DFT results

At the r2SCAN level, a Ga atom (bonded to 4 O; 3.18 Å from the defect) at an O vacancy (charge +2; the missing O was bonded to 3 Ga; nearest metals Ga at 2.4 Å, Ga at 2.4 Å, Ga at 3.0 Å, Ga at 3.2 Å and Ga at 3.5 Å) in Ga2O3 in the amorphous state (remark: not checked against measurements; a learned potential made the glass; includes a lasting rearrangement of the glass; without the cell's charged background, about 0.2 eV higher per unit of positive charge; with the core hole its sign may differ) shows an initial-state Ga 1s binding-energy shift (relative to its element's mean in the defect-free film) of 0.31 eV and an initial-state Ga 1s binding-energy shift (relative to the same atom without the defect) of 0.36 eV.

At the r2SCAN level, a Ga atom (bonded to 4 O; 2.54 Å from the defect) at interstitial H (charge -1; as a hydroxyl; nearest metals Ga at 2.5 Å, In at 2.8 Å, Zn at 3.1 Å, Ga at 3.2 Å and Zn at 5.4 Å) in a-InGaZnO4 at a low density of 5.24 g/cm³ (remark: not checked against measurements; a learned potential made the glass; it may ionize in a larger cell; metals trap two of the electrons, and in HSE06 such forms are almost never as stable as charge +1; includes a lasting rearrangement of the glass; without the cell's charged background, about 0.2 eV higher per unit of positive charge; with the core hole its sign may differ) shows an initial-state Ga 1s binding-energy shift (relative to its element's mean in the defect-free film) of 0.67 eV and an initial-state Ga 1s binding-energy shift (relative to the same atom without the defect) of 0.39 eV.